Computed values

Task: estimate the HISS+SOC result for Ru2NiAl3 in Cmmm, orthorhombic.
Answer: computed band gap 0.0 eV

Task: estimate the HSE result for V5Pd in Cmmm (-2.25% uniaxial strain along [001], other dimensions held).
Answer: computed band gap 0.0 eV

Task: estimate the HSE03 result for NiAu8 in I4/mmm.
Answer: computed band gap 0.0 eV

Q: What does HISS+SOC give for Rb2TlI3 in Immm, orthorhombic?
A: The computed band gap is 3.8 eV.

Task: estimate the GGA-PBEsol result for Zn4SSe2Te in I-42m, tetragonal (-1% uniaxial strain along [001]).
Answer: computed band gap 1.3 eV

Q: What does GGA-PBEsol give for HfMo2O8 in P-3m1, trigonal (-1.2% biaxial strain in the (0001) plane)?
A: The computed band gap is 3.3 eV.

Q: What does HSE12 give for CdSnO3 in P21/m, monoclinic (-1.5% uniaxial strain along [010])?
A: The computed band gap is 2.9 eV.
Experimentally, unstrained CdSnO3 (perovskite) has a band gap of 3.0 eV.

Task: estimate the optB88-vdW result for Rb2AgRhH6 in P-3m1, trigonal (-4.5% biaxial strain in the (0001) plane, other dimensions held).
Answer: computed band gap 2.6 eV

Task: estimate the HSE result for ScInCu2O4 in P-3m1, trigonal (1 + 1 superlattice).
Answer: computed band gap 2.1 eV

Task: estimate the r2SCAN+rVV10 result for Ta4Nb in R-3m.
Answer: computed band gap 0.0 eV

Q: What does PBEsol0 give for CdMg3O4 in R-3m, rhombohedral?
A: The computed band gap is 4.6 eV.

Q: What does r²SCAN give for Mg2ZnAs2 in P3m1, trigonal?
A: The computed band gap is 1.0 eV.